Calculated properties

Formula, Symmetry, Case, Functional, Remark, Result
zinc-blende SiGe, F-43m, "interstitial B, an ordered alloy, charge +1, atom: B with 1 Si at 2.02 Å and 4 Ge at 2.15 to 2.34 Å, part of the defect", HSE06 ΔSCF on r2SCAN geometries, "such values missed their lab check, which had only other elements; one k-point can split like atoms by about 0.3 eV", B 1s core-level shift with respect to B_Ge in the -1 charge state 1.71 eV
bond-breaking step NH3* → NH2* + hydrogen adatom on molybdenum (110) with a preadsorbed NH density of 7.1 nm⁻², -, A = 1.12 nm², harmonic transition-state theory on r2SCAN+rVV10//rev-vdW-DF2, the same calculation in rev-vdW-DF2 missed its lab check on clean surfaces' barriers; the layer has a lower arrangement that the search missed; counts from the reactant's rearranged layer; the search may have missed a lower arrangement of the layer; any barrier to entering the layer is left out, "log10 of the probability of reaction per impinging gas molecule at 300 °C, provided the layer does not block it -1.1"
"oxygen vacancy in amorphous mixed In–Zn oxide, metal ratio In:Zn = 1:2", -, "site-averaged, Fermi level at the conduction band minimum (n-type limit), ½O2 reference", HISS, a learned potential made the glass; not checked against measurements, "defect formation energy, q = +2 3.71 eV"
HCHO* → HCO* + H* on N/Ti-terminated TiN(100), -, -, harmonic transition-state theory on rev-vdW-DF2, this method missed its lab check on barriers, "log10(k_1/s⁻¹), forward step, T = 200 °C 0.7; log10(k_1/s⁻¹), forward step, T = 300 °C 2.9; log10(k_1/s⁻¹), forward step, T = 400 °C 4.4; base-10 logarithm of the per-site reverse rate constant in s⁻¹ at 300 °C and unit coverages 10.5; common logarithm of the reaction probability per molecule striking the surface from the gas at 300 °C -3.5"
Si (silicon), "Fd-3m, no. 227", "under uniaxial compression along [100], all other stress components relaxed", r2SCAN, not checked against measurements, theoretical compressive strength at the first true-stress peak 13.5 GPa; compressive engineering strain at peak stress 22 %; theoretical strength as a fraction of the modulus of elasticity E 0.100
amorphous Si3N4 with 4.3×10¹⁴ cm⁻² NH2 and 4.3×10¹⁴ cm⁻² NH, -, "ethanethiol adsorbed, supercell area of 1.16 nm²", transition-state theory on ωB97M-V//r2SCAN+rVV10, not checked against measurements; one patch of a glass that a learned potential made; the slab has a lower form, "E_a(molecular desorption, 250 °C) in the Arrhenius rate law 0.54 eV; log10 of the molecular desorption rate constant in s⁻¹ at 150 °C 10.0; log10 of the molecular desorption rate constant in s⁻¹ at 250 °C 11.3; log10 of the molecular desorption rate constant in s⁻¹ at 350 °C 12.1; log10 of the molecular desorption rate constant in s⁻¹ at 450 °C 12.7"
Ir_5 on clean W-terminated WC(0001), -, minimum-energy piled-up or vertical arrangement, r2SCAN+rVV10, -, "minimum Ir–Ir distance within the cluster 2.52 angstrom; minimum distance to surface W atoms 2.43 angstrom; Bader net charge on the supported cluster (positive = electron-deficient) -2.74 e; sum of the Hirshfeld spin moments of the cluster atoms 1.3 μ_B; binding energy of the cluster to the surface, relative to the free cluster in the same frozen geometry (positive if bound) 20.97 eV"
AlH(N(CH3)2)2 adsorbed on Al-terminated γ-TiAl(110), -, -, detailed balance with unit sticking on RPBE//rev-vdW-DF2, the same calculation in rev-vdW-DF2 missed its lab check on binding energies, log10 k_des (s⁻¹) at 200 °C 3.2; log10 k_des (s⁻¹) at 300 °C 6.1; log10 k_des (s⁻¹) at 400 °C 8.1
intermediate complex on the reactant side of the transition state for the gas-phase insertion RhCl(CO)2 + SiCl2 → Rh(SiCl3)(CO)2, -, 2S+1 = 1, ωB97X-D3(BJ), -, length of the Rh–Cl bond that is cleaved in the reaction 2.39 angstrom; Rh-Cl Mayer bond order (bond broken by the reaction) 0.47; r(Rh–Si) for the bond made in the reaction 3.21 angstrom; Rh-Si Mayer bond order (bond formed by the reaction) 0.03; r(Si–Cl) for the bond made in the reaction 2.31 angstrom; Si-Cl Mayer bond order (bond formed by the reaction) 0.71
"yttrium-doped Al0.67Sc0.33N, rocksalt phase, doping level 12.5% of cation sites", -, "stress-free, Al26Sc16Y6N48 SQS supercell, one configuration", HSE06 on r2SCAN+rVV10 geometries, this method missed its lab check, calculated electronic band gap (counting any defect levels) 1.97 eV
neutral W atom interacting with a neutral Os atom in vacuum, -, lowest unrestricted SCF solution located, scalar-relativistic PBE0, unlike r2SCAN's, number of excess majority-spin electrons at a distance of 0.45 Å 0.00
bare Ru(0001), -, "reaction RuO4 → RuO3* + O* at a full inhibitor layer of 3-hexyne (bound by hexyne → C6H9* + ½ H2; 3.2 per nm²), 1.57 nm² cell", r2SCAN+rVV10, "not checked against measurements; from a constrained structure, not a true saddle; the top may be a constrained point on the way into the layer", "E_TS relative to the separated reactants -1.00 eV; transition-state destabilization by the inhibitor (positive if raised), inhibited minus uninhibited surface at their respective best sites 4.26 eV"
"single ruthenium atom on free-standing graphene with a four-atom vacancy centred on one C with its three neighbours, its 6 edge atoms each bonded to one H", -, at its adsorption site, r2SCAN+rVV10, this method missed its lab check, distance of the atom from the monolayer mid-plane 1.27 angstrom
(110) face of rutile TiO2 without adsorbates, -, "etch step *OH + *OH → *O + H2O(g) (H2O forming from OH and a neighbouring OH; once the site has reacted with 2 HF), cell area 1.15 nm²", ωB97M-V//r2SCAN+rVV10, not checked against measurements; a better way to the gas may need less; sensitive to the slab's thickness; the initial surface may have a lower form, "max_(i<j) (E_j − E_i) along the reaction path, including desorption 2.27 eV"
5-layer stack of MoS2 in AbA BaB CbC BcB CbC stacking, -, "stacking listed bottom to top, anions in uppercase", rev-vdW-DF2, not checked against measurements, "in-plane lattice constant held at the single-layer value 3.163 angstrom; interlayer binding energy per van der Waals gap 22.74 meV/Å^2; electrostatic potential difference (vacuum above minus vacuum below) 63.3 mV; 2D polarization P_z (+z upward, normal to the layers) 0.560 pC/m"
cleavage of free W(PF3)2⁺ into W(PF3) and PF3 with the charge remaining on W(PF3), -, -, ωB97M-V//ωB97X-D3(BJ), not checked against measurements; a ground state's spin is unsure, reaction energy for dissociation at 0 K 1.36 eV